Simulation summary

With DFT (PBE), we obtain for the (110) facet of schiavinatoite (BNbO<sub>4</sub>) (thickness t = 6.6 Å) an ionization energy of 7.91 eV.

Calculations on Ga2Ta3 in P4/mbm with r2SCAN meta-GGA (remark: doubtful: it includes the strain energy of another functional's geometry) yield a formation energy per atom of -0.34 eV per atom.

With r2SCAN meta-GGA, we obtain for a thin film exposing the (110) face of Co1 Ni1 Si2 (approximately 9 Å in thickness, {110}-oriented with respect to the parent tetragonal axes) a calculated energy band gap of 0.00 eV.

Calculations on Ag3 Cd2 Mg1 in P-3m1 with PET-MAD-S 1.6 (machine-learned potential) yield a volume per atom of 18.5 Å³ per atom.